| Compound | Space group | Theory | Result |
|---|---|---|---|
| Hf$_2$Mo$_2$C$_3$ | R$\bar{3}$m, no. 166 | r²SCAN | heat of formation -0.61 eV atom⁻¹ |
| β-Gd$_2$Mo$_3$O$_{12}$ | P$\bar{4}$2$_1$m, no. 113 | r2SCAN, with HSE06's ε∞ | highest phonon frequency at Γ with the non-analytical term correction 1003 cm⁻¹ |